We ran PBEsol on the (010) surface of YTaO4 (space group P21/c) (4.9 Å film) and found that its average distance from each atom to its closest neighbor is 1.929 angstrom, its separation of the film's two opposite outermost atomic planes is 4.745 angstrom and its minimum distance between any two atoms is 1.829 angstrom.